Calculated properties

Calculations on the reaction BuSH → SBu* + H* (by S-H scission, opening one of the surface's Si-O bonds; BuSH = butanethiol) on dried amorphous SiO₂ surface exposing strained Si sites (free OH density 1.4 nm⁻²) (1.45 nm² cell) with ωB97M-V//r²SCAN+rVV10 (remark: r2SCAN+rVV10 missed its lab check on barriers; one patch of a glass that a learned potential made; the slab has a lower form) yield an activation barrier (from the adsorbed state) of 0.63 eV and a transition-state energy (relative to the separated reactants) of -0.54 eV.
With r²SCAN+rVV10, we obtain for the reaction N-H* + Mo(NtBu)2(NMe2)2 → N-Mo(NtBu)2(NMe2)* + HNMe2 (Mo(NtBu)2(NMe2)2 = bis(tert-butylimido)bis(dimethylamido)molybdenum) on a-Si₃N₄ slab terminated by NH₂ (4.3 nm⁻²) and NH (4.3 nm⁻²) (2.33 nm² cell) (remark: this method missed its lab check on barriers; its edge-sharing tetrahedra may be unusually reactive; one patch of a glass that a learned potential made; the slab has a lower form) an activation barrier (from the adsorbed state) of 0.69 eV and a transition-state energy (relative to the separated reactants) of -0.42 eV.
With rev-vdW-DF2//r²SCAN+rVV10, we obtain for the etch step *AlF + *F → AlF2(g) (the Al is an adatom, and takes F from the terrace) on RuAl(110) with 9.0 F per nm² on the terrace (1.00 nm² cell) (remark: not checked against measurements; its electronic state is in doubt; r2SCAN+rVV10's magnetism here may be an artefact) an activation barrier (from the start of the path) of 0.06 eV and a reverse barrier (from the adsorbed products) of 0.35 eV.
With optB88-vdW//r²SCAN+rVV10, we obtain for the reaction O-H* + MoO2Br2 → O-MoO2Br* + HBr on amorphous WO₃ with an OH density of 4.1 nm⁻², as a model of native W oxide (1.46 nm² cell) (remark: r2SCAN+rVV10 missed its lab check on barriers; one patch of a glass that a learned potential made) an activation barrier (from the adsorbed state) of 0.73 eV and a transition-state energy (relative to the separated reactants) of -0.10 eV.